{"formula": "AuAgF6", "sg": "P-3", "xc": "DFT-r2SCAN", "formation energy [eV/atom]": -1.12}
{"formula": "GaSCl", "sg": "P21/m", "xc": "rev-vdW-DF2", "formation energy [eV/atom]": -0.98}
{"formula": "IrPt4Al5", "sg": "P4/mmm", "xc": "DFT-r2SCAN", "density [g/cm³]": 12.93, "mean distance to the nearest neighbour [Å]": 2.644, "lattice constant a [Å]": 2.933, "lattice constant c [Å]": 16.54, "mean distance from the Pt site to its 8 nearest neighbours [Å]": 2.665}
{"formula": "AuHg2GaTe4", "sg": "I-4", "xc": "DFT-r2SCAN", "volume [Å³/atom]": 32.7}
{"formula": "Pb2CuFeO3S", "sg": "P4/nmm", "xc": "MGGAC", "density of states within about 0.4 eV of the Fermi level [states/eV per atom]": 0.272, "spin polarisation near the Fermi level [%]": -46.32, "largest spin moment on one atom [μB]": 4.062}
{"formula": "K6Fe2O5", "sg": "Cm", "case": "uniaxially strained by +1.6% along [001]", "xc": "DFT-HSE06", "calculated smallest direct gap [eV]": 2.846, "uniaxial stress, positive in tension [GPa]": 0.495}
{"formula": "CdCoF5", "sg": "Immm", "case": "under +2.4% shear between [010] and [001]", "xc": "DFT-HSE06", "remark": "doubtful: two programs disagree under PBEsol", "net magnetic moment [μB/atom]": 0.57}
{"formula": "Nb5Mn4Ru", "sg": "P4/mmm", "case": "+1% biaxial strain in the (001) plane", "xc": "DFT-r2SCAN", "volume [Å³/atom]": 14.7}